N at the coincidence interface of Ir(111) with N-terminated WC-type TaN(0001) (most stable interstitial site that displaces no host atom, one solute atom per 1.02 nm², matched at 16:13 surface cells, rotated by 13.9°, TaN strained by 2.7% and 2.7%) was studied in r2SCAN meta-GGA (remark: not checked against measurements; an idealized interface, with no sites tried inside the TaN), where its E_seg relative to an interstitial site in bulk Ir (negative if bound) equals -1.46 eV.